Simulation summary

m-HfO₂, Cr(Hf) center, defect charge -1, spin magnetic moment 3 μ_B by r2SCAN → distance from Cr to O (the nearest O) 1.92 Å, stretching force constant between Cr and O (the nearest O) 7.6 eV/Å², distance from Cr to O (the 2nd nearest O) 1.95 Å, stretching force constant between Cr and O (the 2nd nearest O) 6.7 eV/Å², distance from Cr to O (the 3rd nearest O) 2.03 Å, stretching force constant between Cr and O (the 3rd nearest O) 2.3 eV/Å²